crystal & system & functional & remark & electric quadrupole coupling constant C_Q of the O-17 nucleus [MHz] \\
\hline
amorphous InGaZnO₄ cooled from the melt at 270 K/ps & O atom (bonded to 1 In, 1 Ga and 1 Zn; 2.32 Å from the defect) at an O vacancy holding two H (charge 0; as two H on metals; the missing O was bonded to 2 Ga and 1 Zn; nearest metals Zn at 1.8 Å, Ga at 2.0 Å, Ga at 2.2 Å, In at 3.6 Å and Zn at 3.7 Å) & HSE06 on r2SCAN geometries & such values missed their lab check; a learned potential made the glass; includes a lasting rearrangement of the glass & -5.89 \\